Simulation summary

USiS(100) surface (space group P4/nmm), 3.7 Å film
functional: DFT-r2SCAN
workfunction: 4.65 eV

Ta2W3Mo4 (space group P-3m1), (11-20) surface, 4.5 Å film
functional: DFT-r2SCAN
workfunction: 4.48 eV

Hf2InB2(110) surface (space group Cmmm), 12.1 Å film
functional: r²SCAN+SOC
workfunction: 3.69 eV

Mg2IrSi2(100) surface (space group P4/mbm), 6.2 Å film
functional: DFT-HSE06
workfunction: 3.51 eV

MgZr, thin (001)-oriented layer, about 10 Å thick ({100} on the underlying cubic axes), with Zn for the outermost Mg
functional: DFT-r2SCAN
workfunction: 3.79 eV

PdNiIn2Bi (space group P3m1), (11-20) surface, 6.7 Å film
functional: DFT-r2SCAN
workfunction: 4.22 eV

Ti2IrSi2(100) surface (space group P4/mbm), 12.2 Å film
functional: r²SCAN+rVV10
workfunction: 4.31 eV

Pb4SnSSe4(010) surface (space group C2/m), 6.4 Å film
functional: optB88-vdW
workfunction: 4.06 eV

RhPt5(100) surface (space group Cmmm), 5.8 Å film
functional: DFT-PBEsol
workfunction: 5.70 eV

Nb4C2SiGe(11-20) surface (space group P-6m2), 4.8 Å film
functional: DFT-r2SCAN
workfunction: 4.08 eV

Sc5TiAs6(010) surface (space group C2/m), 17.0 Å film
functional: BEEF-vdW
workfunction: 4.06 eV

CuPtSb(001) surface (space group Cmce), 9.7 Å film
functional: DFT (LDA)
workfunction: 4.83 eV

Ca5Mg4Y (space group P4/mmm), (101) surface, 7.6 Å film
functional: DFT-r2SCAN
remark: doubtful: the cells may differ in a second way, such as a distortion that only some of them made, so their differences needn't come from the stated change
workfunction: 2.90 eV

SrPt2Ge(11-20) surface (space group P6_3/mmc), 10.8 Å film
functional: DFT-r2SCAN
workfunction: 3.81 eV

La3Pd(100) surface (space group Pnma), 3.6 Å film
functional: DFT-r2SCAN
workfunction: 2.92 eV

MoNi2Zn(110) surface (space group P4/mmm), 5.6 Å film
functional: BEEF-vdW
workfunction: 4.68 eV

LaPt2PdSi2(11-20) surface (space group P-3m1), 10.5 Å film
functional: DFT-r2SCAN
workfunction: 4.21 eV

BaAg2Ge2, thin (100)-oriented layer, about 9 Å thick, with Au for the outermost Ag
functional: DFT (LDA)
workfunction: 3.80 eV

La3CoAl3Si2(10-10) surface (space group P-62m), 6.1 Å film
functional: DFT-r2SCAN
workfunction: 2.97 eV

Ag2Al(110) surface (space group C2/c), 8.2 Å film
functional: TM
remark: doubtful: a label or description may not fit the structure that was computed
workfunction: 4.26 eV

Ca8Rh(111) surface (space group Fm-3m), 12.7 Å film
functional: DFT-PBEsol
workfunction: 2.81 eV

BaCaF2(10-10) surface (space group R-3m), 3.8 Å film
functional: SOGGA
workfunction: 2.48 eV

Pt5Cu2Ga(100) surface (space group Pbam), 13.4 Å film
functional: DFT-HSE06
workfunction: 4.86 eV

MnCo3(100) surface (space group I4/mmm), 8.6 Å film
functional: HSEsol
remark: doubtful
workfunction: 4.05 eV

HfTiNi2(100) surface (space group P2_1/m), 9.5 Å film
functional: DFT-PBEsol
workfunction: 3.97 eV

ZrAu2Ga, (110) film, about 9 Å thick, with Pd for the outermost Au
functional: DFT-r2SCAN
workfunction: 3.93 eV

Y2Cu2O5(100) surface (space group C2/m), 5.7 Å film
functional: DFT-PBEsol
workfunction: 5.07 eV

RuSn2(100) surface (space group I4/mcm), 15.9 Å film
functional: r²SCAN+SOC
workfunction: 4.39 eV

RhCoAl2 (space group Fm-3m), (110) surface, 4.1 Å film
functional: DFT-r2SCAN
workfunction: 4.81 eV

RhPt5Pd4(110) surface (space group P4/mmm), 3.9 Å film
functional: DFT-r2SCAN
workfunction: 5.47 eV

BaMg5Au2(010) surface (space group Immm), 12.4 Å film
functional: MVS
workfunction: 3.09 eV

BaRuV2O8(10-10) surface (space group P-3m1), 14.3 Å film
functional: DFT-PBEsol
workfunction: 4.35 eV